At the rev-vdW-DF2 level, the reaction SiCl4* → SiCl3* + Cl* on Si-terminated C54-TiSi2(111) precovered with 1.7 C6H6 per nm² (1.82 nm² cell) (remark: this method missed its lab check on clean surfaces' barriers) shows an activation barrier from the adsorbed reactant of 0.53 eV and an energy of the transition state relative to the gas-phase reactant of 0.02 eV.